Calculated properties

Q: What does r²SCAN+rVV10 give for Pd(001) on MgGa2O4(001) (spinel structure) (remark: this method failed a lab check: a work of adhesion's change between two substrates)?
A: The work of separation (WoS) is 1.14 J/m^2, the work of adhesion (capped at twice the metal surface energy) is 1.14 J/m^2 and the contact angle (CA) is 117 °.